Calculated properties

twin boundary on (50-51) in WC-type MoP by DFT (r2SCAN) (remark: a lower structure may exist; may depend on the cell's size) => maximum interstitial hole radius (hole center to nearest nucleus) 2.09 Å
[1-210](30-31) STGB of hcp Os by DFT (r2SCAN) => maximum interstitial hole radius (hole center to nearest nucleus) 2.16 Å
30° asymmetrical (-1 -5 7)//(1 -7 5) grain boundary in TiSi2 (C54), cell setting with a < b < c by DFT (r2SCAN) => distance from the center of the largest interstitial hole to the nearest nucleus 2.18 Å
the Σ19 (331)[1-10] symmetric tilt grain boundary in diamond-cubic Si by DFT (r2SCAN) => maximum interstitial hole radius (hole center to nearest nucleus) 2.69 Å
Σ37 (750)[001] symmetric tilt grain boundary in bcc W by DFT (r2SCAN) => maximum interstitial hole radius (hole center to nearest nucleus) 2.05 Å
the asymmetric 33.6° grain boundary (-2 -13 5)/(-3 -3 2) (Σ33) in CsCl-type IrAl by DFT (r2SCAN) (remark: a lower structure may exist) => distance from the center of the largest interstitial hole to the nearest nucleus 2.18 Å
asymmetric 33.6° grain boundary (-2 -13 5)/(-3 -3 2) (Σ33) in fcc Ag by DFT (r2SCAN) => distance from the center of the largest interstitial hole to the nearest nucleus 2.27 Å
asymmetric 35° grain boundary (4 -7 7)/(-8 -3 3) in D022 Al3Ti by DFT (r2SCAN) (remark: without spin, though a magnetic state lies lower) => distance from the center of the largest interstitial hole to the nearest nucleus 2.33 Å
Σ3 asymmetric tilt GB in fcc Ir, (331) plane of one grain facing (5 5 11) of the other, tilt axis [1-10] by DFT (r2SCAN) => maximum interstitial hole radius (hole center to nearest nucleus) 2.08 Å
the Σ3 (110)/(114)[1-10] asymmetric tilt grain boundary in rock-salt HfN by DFT (r2SCAN) (remark: a lower structure may exist) => maximum interstitial hole radius (hole center to nearest nucleus) 2.16 Å
Σ3 (22-1)/(001)[1-10] ATGB in CsCl-type RhAl by DFT (r2SCAN) => maximum interstitial hole radius (hole center to nearest nucleus) 2.05 Å
Σ17 (410)[001] symmetric tilt grain boundary in rutile SnO2 by DFT (r2SCAN) (remark: a lower structure may exist; may depend on the cell's size) => maximum interstitial hole radius (hole center to nearest nucleus) 2.34 Å